First-principles data

Compound & Space group & Method & Remark & Energy of mixing from MoSSe and MoTeSe in the Cm structure [meV/atom] \\
\hline
Mo3Te2SSe3 & Cm & HSE06 hybrid DFT & doubtful: it includes the strain energy of another functional's geometry & 1.313 \\